First-principles data

Calculations on the gas-phase dissociative ionization e⁻ + Sn(vinyl)4 → Sn(vinyl)3⁺ + C2H3 + 2 e⁻ with B2GP-PLYP-D3(BJ)//ωB97X-D3(BJ) (remark: not checked against measurements) yield a 0 K thermochemical threshold energy of 9.41 eV. With CCSD(T)//ωB97X-D3(BJ), we obtain for the gas-phase dissociative ionization e⁻ + CS2 → CS + S⁺ + 2 e⁻ (remark: not checked against measurements) a 0 K thermochemical threshold energy of 14.70 eV. Calculations on dissociative electron ionisation of an isolated Sn(SiCl3)Cl3 molecule into SnCl3⁺, neutral SiCl3 and 2 outgoing electrons with B2GP-PLYP-D3(BJ)//ωB97X-D3(BJ) (remark: not checked against measurements) yield a 0 K thermochemical threshold energy of 11.34 eV. With r²SCAN-D4//ωB97X-D3(BJ), we obtain for the gas-phase dissociative electron attachment e⁻ + Ir(Me-amd)(C2H4) → Ir(Me-amd)⁻ (rearranged) + C2H4 (Me-amd: N,N'-dimethylacetamidinato) (remark: not checked against measurements; includes a large, rough spin-orbit shift) a 0 K thermochemical threshold energy of 1.86 eV. With CCSD(T)//ωB97X-D3(BJ), we obtain for the gas-phase dissociative ionization e⁻ + Mg(vinyl)Cl → Mg(vinyl) + Cl⁺ + 2 e⁻ (remark: not checked against measurements) a 0 K thermochemical threshold energy of 17.80 eV. With CCSD(T)//ωB97X-D3(BJ), we obtain for Cl atom elimination upon electron attachment to isolated InCl(OH2) yielding In(OH2)⁻ as fragments held weakly together (remark: not checked against measurements) a 0 K thermochemical threshold energy of 4.08 eV. Calculations on the gas-phase dissociative ionization e⁻ + TiCl3(OMe) → TiCl2(OMe) + Cl⁺ + 2 e⁻ with CCSD(T)//ωB97X-D3(BJ) (remark: not checked against measurements; some of this molecule's thresholds have a large triples correction) yield a 0 K thermochemical threshold energy of 17.00 eV. With PBE0-D3(BJ)//ωB97X-D3(BJ), we obtain for the gas-phase dissociative ionization e⁻ + Ir(Me-amd)(CO) → Ir(Me-amd)⁺ + CO + 2 e⁻ (Me-amd: N,N'-dimethylacetamidinato) (remark: not checked against measurements) a 0 K thermochemical threshold energy of 9.34 eV. Calculations on the gas-phase dissociative ionization e⁻ + WCl5(C2H4) → WCl5 + C2H4⁺ + 2 e⁻ with B2GP-PLYP-D3(BJ)//ωB97X-D3(BJ) (remark: not checked against measurements) yield a 0 K thermochemical threshold energy of 10.68 eV. With CCSD(T)//ωB97X-D3(BJ), we obtain for the gas-phase dissociative electron attachment e⁻ + Mo(CO)2 → Mo(CO)⁻ + CO (remark: not checked against measurements; a ground state's spin is unsure) a 0 K thermochemical threshold energy of 0.71 eV. Calculations on the dissociative (e,2e) reaction of gas-phase GaCl(OH)2 leading to neutral Ga(OH)2 and the Cl⁺ ion with PBE0-D3(BJ)//ωB97X-D3(BJ) (remark: not checked against measurements) yield a 0 K thermochemical threshold energy of 17.19 eV. Calculations on the gas-phase dissociative ionization e⁻ + LaFCl2 → LaCl2 + F⁺ + 2 e⁻ with B2GP-PLYP-D3(BJ)//ωB97X-D3(BJ) (remark: not checked against measurements) yield a 0 K thermochemical threshold energy of 24.04 eV.